Calculations on HgCdSeTe (R3m) with Stillinger-Weber (force field) yield a mean atomic volume of 30.7 Å^3/atom.